Simulation summary

DFT (r2SCAN) run on Ga2ZnIr4Sc in P4/mmm finished: V_zz(Ir) = -3.33 ×10²¹ V/m², EFG asymmetry parameter η at the Ir site = 0.24